DFT results

Within r²SCAN, H interstitial in amorphous In-Sn-Zn-O (In:Sn:Zn = 4:1:1) (mean over O sites whose first shell is 1 In + 2 Sn) (remark: a learned potential made the glass; not checked against measurements) is found to have an energy offset from the mean O site, q = +1 of 0.11 eV.
Within r²SCAN, H interstitial in amorphous In-Sn-O (In:Sn = 5:1) (mean over O sites whose first shell is 2 In + 2 Sn) (remark: a learned potential made the glass; not checked against measurements) is found to have an energy offset from the mean O site, q = +1 of 0.47 eV.